| Formula | Space group | Functional | net magnetization [Bohr magnetons per atom] |
|---|---|---|---|
| Ag(HF2)2F2 | C2/m | r2SCAN+rVV10 | 0.0 |
| rubidium uranium neptunium sulfide (Rb₃U₂NpS₆) | No. 12 | r2SCAN+rVV10 | 0.8 |